{"formula": "Heusler Co2FeSi", "case": "(110) facet, 6.0 Å thick", "xc": "PBE", "density of states within about 0.2 eV of the Fermi level [states/eV per atom]": 0.751, "spin polarisation near the Fermi level [%]": -28.04, "largest spin moment on one atom [μB]": 2.907}
{"formula": "Ni", "case": "(111) film, about 10 Å thick, with Co for the outermost Ni", "xc": "PBEsol", "density of states within about 0.2 eV of the Fermi level [states/eV per atom]": 1.268, "spin polarisation near the Fermi level [%]": -73.77, "largest spin moment on one atom [μB]": 1.776}
{"formula": "Ge1 Ni1 Pt1 Si1", "sg": "Pmc21", "case": "(010) facet, 5.9 Å thick", "xc": "LDA", "density of states within about 0.2 eV of the Fermi level [states/eV per atom]": 0.616}
{"formula": "CuAl2-type Zr2Fe", "case": "(101) facet, 4.2 Å thick", "xc": "PBEsol", "density of states within about 0.2 eV of the Fermi level [states/eV per atom]": 1.246}
{"formula": "β-tin-type InSb", "sg": "I-4m2", "xc": "PBEsol", "density of states within about 0.2 eV of the Fermi level [states/eV per atom]": 0.406, "mean Fermi velocity [10⁵ m/s]": 12.10}
{"formula": "Eu1 S1", "sg": "Fm-3m", "case": "(001) facet, 11.4 Å thick", "xc": "LDA", "remark": "doubtful", "density of states within about 0.2 eV of the Fermi level [states/eV per atom]": 0.899, "spin polarisation near the Fermi level [%]": 81.02}
{"formula": "Na2Au", "sg": "I4/mcm", "case": "(101) surface, 8.8 Å film", "xc": "PBEsol", "density of states within about 0.2 eV of the Fermi level [states/eV per atom]": 0.305}
{"formula": "N1 Ti1", "case": "(001) facet, 8.3 Å thick", "xc": "PBE", "density of states within about 0.2 eV of the Fermi level [states/eV per atom]": 0.526}
{"formula": "Lu2InAl2As", "sg": "Amm2", "xc": "PBE", "density of states within about 0.2 eV of the Fermi level [states/eV per atom]": 0.303, "shear modulus (Hill average) [GPa]": 35.90, "Young's modulus (Hill average) [GPa]": 92.36}
{"formula": "Ge3C", "sg": "P3m1", "case": "(11-20) surface, 5.4 Å film", "xc": "PBEsol", "density of states within about 0.2 eV of the Fermi level [states/eV per atom]": 0.582}
{"formula": "Fe3Sn", "case": "(0001) film, about 8 Å thick, with Ga for the outermost Sn", "xc": "PBE", "density of states within about 0.2 eV of the Fermi level [states/eV per atom]": 0.849, "spin polarisation near the Fermi level [%]": -40.44, "largest spin moment on one atom [μB]": 2.682}
{"formula": "Se2 V1", "sg": "P-3m1", "xc": "PBE+D3(BJ)", "remark": "not the ground state", "density of states within about 0.2 eV of the Fermi level [states/eV per atom]": 0.690, "mean Fermi velocity [10⁵ m/s]": 3.274, "spin polarisation near the Fermi level [%]": -0.01, "largest spin moment on one atom [μB]": 0.359}
{"formula": "L12 TiZn3", "sg": "Pm-3m", "xc": "PBEsol", "density of states within about 0.2 eV of the Fermi level [states/eV per atom]": 0.765, "mean Fermi velocity [10⁵ m/s]": 3.670}
{"formula": "Ni2GeSi", "sg": "Pmc21", "case": "(010) surface, 11.3 Å film", "xc": "optB86b-vdW", "density of states within about 0.2 eV of the Fermi level [states/eV per atom]": 0.517}
{"formula": "ordered Ta0.5Nb0.5Ru", "sg": "P4/mmm", "case": "(110) facet, 10.7 Å thick", "xc": "r2SCAN", "remark": "doubtful", "density of states within about 0.2 eV of the Fermi level [states/eV per atom]": 0.903}
{"formula": "In", "case": "(110)-oriented film, around 13 angstroms thick, outermost indium swapped out for silver", "xc": "r2SCAN", "density of states within about 0.2 eV of the Fermi level [states/eV per atom]": 0.355}
{"formula": "As1 Ce2 N1", "sg": "R-3m", "case": "(11-20) facet, 3.8 Å thick", "xc": "r2SCAN", "remark": "doubtful", "density of states within about 0.2 eV of the Fermi level [states/eV per atom]": 4.098}
{"formula": "rocksalt TiC", "sg": "Fm-3m", "case": "(001) facet, 8.6 Å thick", "xc": "PBEsol", "density of states within about 0.2 eV of the Fermi level [states/eV per atom]": 0.164}
{"formula": "Ge2 W1", "sg": "I4/mmm", "case": "(001) facet, 16.6 Å thick", "xc": "MS2", "density of states within about 0.2 eV of the Fermi level [states/eV per atom]": 0.631}
{"formula": "Ta", "sg": "Im-3m", "case": "(110) surface, 13.9 Å film", "xc": "PBEsol", "density of states within about 0.2 eV of the Fermi level [states/eV per atom]": 1.264}
{"formula": "Hf1 S4 V1", "sg": "P2/m", "case": "two-dimensional crystal, 4 layers thick", "xc": "PBE+D3(BJ)", "density of states within about 0.2 eV of the Fermi level [states/eV per atom]": 0.450, "spin polarisation near the Fermi level [%]": 87.78, "largest spin moment on one atom [μB]": 1.041}
{"formula": "Sn3Bi2", "sg": "P-3m1", "xc": "PBE", "remark": "doubtful", "density of states within about 0.2 eV of the Fermi level [states/eV per atom]": 0.448}
{"formula": "Nb2CS2", "sg": "R-3m", "case": "sheet, 3 layers", "xc": "vdW-DF-C09", "density of states within about 0.2 eV of the Fermi level [states/eV per atom]": 0.302}
{"formula": "As2 Co2 Th1", "case": "(100)-oriented film, thickness t ≈ 8 Å (ordered-cell indices)", "xc": "PBEsol", "density of states within about 0.2 eV of the Fermi level [states/eV per atom]": 0.733, "spin polarisation near the Fermi level [%]": 9.45, "largest spin moment on one atom [μB]": 0.521}